First-principles data

Task: estimate the PBEsol on HSE06 geometries result for selenium at the oxygen position (SeO) in m-hafnium dioxide (charge -1, spin 1/2, on the O site with 3 Hf at a mean 2.08 Å, about C1 symmetry, nucleus: Hf with 7 O at 2.05 to 2.27 Å, 3.09 Å from the atom with the most spin) (remark: hardly checked against measurements for such a metal; the orbital term is left out, and may be large; the isotropic part lacks core polarization).
Answer: ¹⁷⁷Hf Fermi contact hyperfine interaction -12.2 MHz and axial part (A∥ − A_iso)/2 of the ¹⁷⁷Hf hyperfine tensor 5.61 MHz